Computed values

Zn5S3Se2 (space group I-4m2) | r2SCAN+D3(BJ) (remark: doubtful: it includes the strain energy of another functional's geometry) | E_f -0.94 eV atom⁻¹